DFT results

Calculations on B on Ga's site next to Mn on Ga's site in wurtzite GaN [P63mc] (charge -1, spin 5/2, about C1 symmetry, nucleus: Ga with 4 N at 1.90 to 1.97 Å, 3.2 Å from the atom with the most spin) with DFT-HSE06 (remark: the isotropic part lacks core polarization) yield an isotropic ⁶⁹Ga hyperfine coupling a of 8.03 MHz and an axial ⁶⁹Ga hyperfine coupling b (A∥ = a + 2b) of 0.54 MHz. With DFT-HSE06, we obtain for V(O)-Ga(Al) in alpha-Al2O3 [R-3c, no. 167] (charge +1, spin 1/2, about C1 symmetry, nucleus: Ga with 5 O at 1.90 to 2.06 Å, part of the defect and with the most spin) (remark: this charge is never the stable one; the isotropic part lacks core polarization) an isotropic ⁶⁹Ga hyperfine coupling a of 1277 MHz and an axial ⁶⁹Ga hyperfine coupling b (A∥ = a + 2b) of 56.2 MHz. With r2SCAN on HSE06 geometries, we obtain for V(O)-C(O) in monoclinic Ga2O3 (charge -1, spin 1/2, on the O site with 3 Ga at a mean 1.91 Å and the O site with 4 Ga at a mean 2.01 Å, about Cs symmetry, nucleus: Ga with 3 O at 1.86 to 1.89 Å, with the most spin) (remark: this charge is never the stable one; the isotropic part lacks core polarization; in a test radical the isotropic part was over 25% off the all-electron value) an isotropic ⁶⁹Ga hyperfine coupling a of 3196 MHz and an axial ⁶⁹Ga hyperfine coupling b (A∥ = a + 2b) of 84.9 MHz. Calculations on Si(Ga)-N(P) in GaP (charge 0, spin 1/2, about Cs symmetry, nucleus: Ga with 4 P at 2.35 to 2.41 Å, 4.07 Å from the atom with the most spin, mean of 2 alike) with DFT-HSE06 (remark: probably depends on the cell's size; the isotropic part lacks core polarization) yield an isotropic ⁶⁹Ga hyperfine coupling a of 188 MHz and an axial ⁶⁹Ga hyperfine coupling b (A∥ = a + 2b) of 4.70 MHz.